Simulation summary

transition-state theory on HSE06-D3(BJ)//r2SCAN+rVV10 run on amorphous Si3N4 with surface densities of 4.3 NH2 and 4.3 NH per nm², reaction [C6H5O]* + MoCl5 → Cl* + [C6H5O]MoCl4 at a full inhibitor layer of phenol (bound by phenol → C6H5O* + H*; 1.7 per nm²), lateral cell area 1.16 nm², under 10 Pa of gas (remark: not checked against measurements; from a constrained structure, not a true saddle; its edge-sharing tetrahedra may be unusually reactive; its electronic state is in doubt; one patch of a glass that a learned potential made; the slab has a lower form; with estimated vibrations) finished: base-10 logarithm of the unimolecular rate constant from the adsorbed state in s⁻¹ at 400 °C = -3.5